Computed values

Calculations on a neutral Si vacancy (site 3 of 4) in SnSi7Ge8 (space group P-42m) (32-atom cell, from the pure elements) with DFT-r2SCAN yield a formation energy E_f of 2.73 eV.
With DFT-r2SCAN, we obtain for ordered In0.6Al0.3Ga0.1P0.4As0.6 (space group Pm) a calculated bandgap of 0.85 eV.
Calculations on the (11-20) surface of TaSnSe2 (space group P-6m2) (8.5 Å film) with DFT-r2SCAN yield a surface energy of 0.84 J m⁻².
Calculations on PoSe3 (space group Im-3m) with DFT-HSE06 yield a DOS within ~0.2 eV of EF of 0.509 states/eV per atom and a mean carrier speed at the Fermi energy of 14.42 10⁵ m/s.